First-principles data

Task: estimate the r2SCAN+rVV10 result for Mg2TeSe (space group P3m1).
Answer: electron DOS effective mass 0.23 mₑ, effective density of states for electrons at room temperature 2.7e+18 cm^-3, energy distance from the lowest conduction band to the next 1.67 eV, hole mass 1.2 mₑ, hole density-of-states effective mass 2.7 mₑ and effective density of states in the valence band at room temperature 1.1e+20 cm^-3